{"compound": "amorphous HfO2 with 6.7×10¹⁴ OH/cm²", "system": "reaction O-H* + HfCp2Me2 → O-Hf(C5H5)Me2* + CpH (HfCp2Me2 = bis(cyclopentadienyl)dimethylhafnium) at a full inhibitor layer of bis(dimethylamino)dimethylsilane (bound by SiMe2(NMe2)2 + H* → SiC4H12N* + C2H7N; 1.7 per nm²), less one molecule per cell,, 1.19 nm² supercell, gas pressure 10 Pa", "method": "transition-state theory on ωB97M-V//r²SCAN+rVV10", "remark": "not checked against measurements; from a constrained structure, not a true saddle; includes a rearrangement of the surface; one patch of a glass that a learned potential made; with estimated vibrations", "log10 of the net rate per site in s⁻¹ at 150 °C, ignoring competing reactions": -15.1, "log10 of the net rate per site in s⁻¹ at 250 °C, ignoring competing reactions": -12.2, "log10 of the net rate per site in s⁻¹ at 350 °C, ignoring competing reactions": -10.6}